{"compound": "Ca₁₀CuAg", "space_group": "I4/mmm", "system": "+1.2% biaxial strain in the (110) plane", "method": "PBEsol", "remark": "without LO-TO splitting", "highest phonon wavenumber at q = 0 (without LO–TO splitting) [cm-1]": 181}